Computed values

monoclinic Ba8Pt3Pd2 (C2/m) was studied in r²SCAN+rVV10+SOC, where its N(E) within ~0.4 eV of EF equals 0.520 states/eV per atom.